Calculated properties

According to r2SCAN+rVV10, Bi2Se2S (Pnma) has a cell volume per atom of 27.1 Å^3/atom.